Calculated properties

Formula; System; Method; Remark; Result
α-cristobalite SiO2(101) with 4.9 single Si-OH groups per nm²; "reaction O-SiH2I* + H2O → O-SiH2(OH)* + HI (co-reactant's ligand exchange; following O-H* + SiH2I2 → O-SiH2I* + HI; the grafted Si is bonded to one O of the surface), 1.63 nm² cell"; rev-vdW-DF2//r2SCAN+rVV10; not checked against measurements; "energy of adsorption before reaction, with negative values for bound states -0.69 eV; ΔE_rxn from the separated reactants to the separated products -0.45 eV; E_rxn with the gaseous product still adsorbed, relative to the separated reactants -0.70 eV; desorption energy of the gaseous product 0.26 eV"
Si(110):H (1 H per top Si); etch step (*Si)(*SiH)2SiH + HF(g) → (*Si)(*SiH)2SiF + H2(g) (HF replacing H), 1.25 nm² cell; RPBE//r2SCAN+rVV10; not checked against measurements; "energy change on adsorption of the intact reactant (negative if bound) -0.01 eV; ΔE (separated reactants → separated products) -0.85 eV; energy of reaction from infinitely separated reactants to surface-bound products prior to desorption -0.83 eV; desorption energy of the gas-phase product -0.02 eV"